Calculated properties

r2SCAN+U gives LiFeSi₂O₆ clinopyroxene (space group P2₁/c, no. 14) (element: Li) a binding energy averaged over all Li atoms in the crystal of 5.18 eV atom⁻¹, an average open-circuit voltage (OCV) for full lithium removal of 5.18 V, a volume expansion on Li insertion, relative to the empty host of 4.3 %, an energy above competing phases after complete Li removal of 153 meV per atom and an average voltage for full Li extraction of 5.18 V. r2SCAN+U gives LiNiPO₄ (space group Imma, no. 74) (element: Li) a binding energy averaged over all Li atoms in the crystal of 5.11 eV atom⁻¹, an average open-circuit voltage (OCV) for full lithium removal of 5.11 V, a volume expansion on Li insertion, relative to the empty host of 0.4 %, an energy above competing phases after complete Li removal of 190 meV per atom and an average voltage for full Li extraction of 5.11 V. r²SCAN predicts that colquiriite-type LiCaCoF₆ (element: Li) has a binding energy averaged over all Li atoms in the crystal of 5.74 eV atom⁻¹, an average open-circuit voltage (OCV) for full lithium removal of 5.74 V, a volume expansion on Li insertion, relative to the empty host of -0.7 %, an energy above competing phases after complete Li removal of 6 meV per atom and a specific energy as a positive electrode material in lithium cells of 699 Wh/kg. r2SCAN+U predicts that breathing pyrochlore LiGaCr₄O₈ (element: Li) has a binding energy averaged over all Li atoms in the crystal of 4.79 eV atom⁻¹, an average open-circuit voltage (OCV) for full lithium removal of 4.79 V, a volume expansion on Li insertion, relative to the empty host of 1.3 %, an energy above competing phases after complete Li removal of 72 meV per atom and an average voltage for full Li extraction of 4.79 V.